Task: estimate the r2SCAN+rVV10 result for a cobalt-for-phosphorus substitution in wurtzite-derived Zn2PN3 (substitution level 1/6).
Answer: ΔE_sub 4.86 eV